Ra3SrTe4 (radium strontium telluride) in Cmmm
functional: DFT (PBEsol)
remark: doubtful
mean electron effective mass: 0.38 electron masses

NbVO5 (niobium vanadium oxide) in Ama2
functional: HLE16
mean electron effective mass: 0.85 electron masses